First-principles data

crystal, space group, theory, result
CoMn7, "Im-3m, No. 229", r2SCAN, number of electrons in occupied 3d states per Mn atom 5.6; occupied Mn 3d band centre relative to EF -3.43 eV; number of electrons in occupied 3d states per Co atom 7.8; occupied Co 3d band centre relative to EF -2.23 eV
AlCoY3, "C2/m, No. 12", r2SCAN, number of electrons in occupied 4d states per Y atom 2.0; occupied Y 4d band centre relative to EF -1.46 eV; number of electrons in occupied 3d states per Co atom 7.9; occupied Co 3d band centre relative to EF -1.83 eV; number of electrons in occupied 3p states per Al atom 2.5; occupied Al 3p band centre relative to EF -1.70 eV
Ir2MgSc, "Fm-3m, No. 225", r2SCAN, number of electrons in occupied 3d states per Sc atom 1.9; occupied Sc 3d band centre relative to EF -2.59 eV; number of electrons in occupied 5d states per Ir atom 8.3; occupied Ir 5d band centre relative to EF -2.32 eV
Zn4Au2Pt, "Cmmm, No. 65", r2SCAN, number of electrons in occupied 5d states per Pt atom 9.4; occupied Pt 5d band centre relative to EF -3.24 eV; number of electrons in occupied 5d states per Au atom 9.8; occupied Au 5d band centre relative to EF -5.27 eV; number of electrons in occupied 3d states per Zn atom 10; occupied Zn 3d band centre relative to EF -7.54 eV
Al4Ag, "Immm, No. 71", r2SCAN, number of electrons in occupied 4d states per Ag atom 9.7; occupied Ag 4d band centre relative to EF -5.94 eV; number of electrons in occupied 3p states per Al atom 2.2; occupied Al 3p band centre relative to EF -4.46 eV
Ti2Ru5GeB2, P4/mbm, r2SCAN, number of electrons in occupied 4p states per Ge atom 2.8; occupied Ge 4p band centre relative to EF -4.22 eV; number of electrons in occupied 2p states per B atom 2.4; occupied B 2p band centre relative to EF -4.31 eV
Ru2Ta2SbAs, "Pm, No. 6", r2SCAN, number of electrons in occupied 5d states per Ta atom 3.8; mean energy of the filled tantalum 5d states measured from the valence band edge -2.28 eV; number of electrons in occupied 4d states per Ru atom 7.5; mean energy of the filled ruthenium 4d states measured from the valence band edge -2.59 eV; number of electrons in occupied 5s states per Sb atom 1.4; mean energy of the filled antimony 5s states measured from the valence band edge -10.36 eV
CoFeTaSc, "F-43m, No. 216", r2SCAN, number of electrons in occupied 3d states per Sc atom 2.0; occupied Sc 3d band centre relative to EF -2.21 eV; number of electrons in occupied 5d states per Ta atom 4.0; occupied Ta 5d band centre relative to EF -2.50 eV; number of electrons in occupied 3d states per Fe atom 6.9; occupied Fe 3d band centre relative to EF -1.64 eV
Zr6CoRh, I4/mmm, r2SCAN, number of electrons in occupied 4d states per Zr atom 3.1; occupied Zr 4d band centre relative to EF -1.62 eV; number of electrons in occupied 3d states per Co atom 7.8; occupied Co 3d band centre relative to EF -2.36 eV; number of electrons in occupied 4d states per Rh atom 8.3; occupied Rh 4d band centre relative to EF -3.25 eV
C10H8N6Se2Zn, Cmce, r2SCAN+rVV10, number of electrons in occupied 3d states per Zn atom 9.9; mean energy of the filled zinc 3d states measured from the valence band edge -5.17 eV; number of electrons in occupied 2p states per C atom 2.3; mean energy of the filled carbon 2p states measured from the valence band edge -5.23 eV; number of electrons in occupied 2p states per N atom 3.4; mean energy of the filled nitrogen 2p states measured from the valence band edge -4.27 eV
KTeOF3, "P4_2/n, No. 86", r2SCAN, number of electrons in occupied 2p states per O atom 5.0; mean energy of the filled oxygen 2p states measured from the valence band edge -2.33 eV; number of electrons in occupied 2p states per F atom 5.7; mean energy of the filled fluorine 2p states measured from the valence band edge -3.13 eV
Mn2(CO3)3, P1, r2SCAN+U, number of electrons in occupied 3d states per Mn atom 4.9; mean energy of the filled manganese 3d states measured from the valence band edge -4.01 eV; number of electrons in occupied 2p states per C atom 1.4; mean energy of the filled carbon 2p states measured from the valence band edge -6.92 eV; number of electrons in occupied 2p states per O atom 4.8; mean energy of the filled oxygen 2p states measured from the valence band edge -4.27 eV